{"compound": "Cu3Au-type InNi3", "method": "RPBE", "net magnetic moment μ [μB/atom]": 0.2}